Simulation summary

| crystal | space group | theory | remark | total energy with respect to the P-6m2 configuration with 50% unlike-atom pairs [meV/atom] |
|---|---|---|---|---|
| ordered Hf0.5Zr0.5CuGa | P-3m1 | r2SCAN meta-GGA | doubtful: the cells may differ in a second way, such as a distortion that only some of them made, so their differences needn't come from the stated change | -3.885 |